formula; space group; theory; DOS at the Fermi level [per eV per atom]
Ca3Rh2Si4; C2/m; r²SCAN; 0.40